When Tl2BiP2S7 (space group C2/c) is calculated with PBE, the formation energy from the elements is -0.39 eV per atom. When zircon-type yttrium chromate(V) is calculated with r2SCAN, the formation energy from the elements is -2.83 eV per atom. When delafossite LaCuO₂ is calculated with LAK, the formation energy from the elements is -2.59 eV per atom. When half-Heusler HfPdSn (space group F-43m) is calculated with BEEF-vdW, with its ensemble's spread, the formation energy from the elements is -0.60 eV per atom.